Calculations on the reaction O-H* + Ru(EtCp)2 → O-Ru(EtCp)* + EtCpH (Ru(EtCp)2 = bis(ethylcyclopentadienyl)ruthenium) at a full inhibitor layer of aniline (bound by aniline + OH* → C6H6N* + H2O; 3.9 per nm²), less one molecule per cell, on amorphous Ta2O5 with 4.7 OH per nm² (1.27 nm² cell) with optB88-vdW//r2SCAN+rVV10 (remark: not checked against measurements; one patch of a glass that a learned potential made; the slab has a lower form) yield a ΔEr for forming the adsorbed products from the non-interacting reactants of -0.09 eV and a reaction energy from the separated reactants to the separated products of 1.87 eV.
With PBE0-D3(BJ)//ωB97X-D3(BJ), we obtain for gas-phase CrO2(NH2)2 fragmentation yielding CrO2(NH2) and NH2 (remark: not checked against measurements; the double hybrid and the other functionals disagree; a structure keeps a stray imaginary mode) a ΔE_diss(0 K) of 2.57 eV.
With RPBE//rev-vdW-DF2, we obtain for molybdenum phosphide (Mo8P5) (Pm, #6) (remark: not checked against measurements) a harmonic Gibbs free energy of formation at 200 °C from solid Mo and black phosphorus of -0.483 eV/atom, a harmonic Gibbs free energy of formation at 300 °C from solid Mo and black phosphorus of -0.481 eV/atom and a harmonic Gibbs free energy of formation at 400 °C from solid Mo and black phosphorus of -0.479 eV/atom.
Calculations on the gas-phase dissociative ionization e⁻ + CoH(CO)2 → CoH(CO)⁺ + CO + 2 e⁻ with CCSD(T)//ωB97X-D3(BJ) (remark: not checked against measurements; a large triples correction; a ground state's spin is unsure) yield a minimum energy thermochemically required for the reaction at 0 K of 9.24 eV.
With LAK on r2SCAN geometries, we obtain for an O atom (bonded to 3 Zn; 3.93 Å from the defect) at interstitial H (charge -1; as H on metal; nearest metals Zn at 1.7 Å, Zn at 1.7 Å, In at 2.7 Å, In at 3.0 Å and Zn at 3.0 Å) in amorphous In-Zn-O with In:Zn = 1:5 (remark: such values missed their lab check; a learned potential made the glass; usually not the lowest form at this charge) a ¹⁷O quadrupolar coupling constant C_Q of 2.87 MHz.
With r2SCAN, we obtain for the 12 non-hydroxyl O atoms (those within 4 Å of the defect) at interstitial H (charge +1; as a hydroxyl; nearest metals Zn at 2.3 Å, Ga at 2.5 Å, In at 2.6 Å, Zn at 2.8 Å and In at 2.9 Å) in amorphous InGaZnO4 of low density (5.53 g/cm³) (remark: not checked against measurements; a learned potential made the glass; without the cell's charged background, about 0.2 eV higher per unit of positive charge) an average initial-state O 1s BE shift vs. the same atoms in the defect-free cell of 0.21 eV.
Calculations on solid MgNb2(C2H6O)2(OEt)12 (C2H6O has SMILES CCO) (molecular crystal, space group P-1, 1 formula unit per primitive cell, an ordered model of a disordered crystal) with r2SCAN-D4//rev-vdW-DF2 (remark: the same calculation in rev-vdW-DF2 missed its lab check on differences between like compounds) yield an electronic energy change on sublimation (no vibrational terms) of 147.9 kJ mol⁻¹, a ΔH_sub(298 K) estimated as ΔE_static − 2RT of 142.9 kJ mol⁻¹ and a dispersion component (D4) of the static energy of sublimation of 120.9 kJ mol⁻¹.
With PBE0-D3(BJ)//ωB97X-D3(BJ), we obtain for the gas-phase ion-pair formation e⁻ + EtCOOH → CH2C(O)OH⁻ + CH3⁺ + e⁻ (parent molecule: propionic acid) (remark: not checked against measurements) a minimum energy thermochemically required for the reaction at 0 K of 11.93 eV.